* GaAl3P3As (Pm): SCAN+rVV10 average volume per atom 20.9 Å3/atom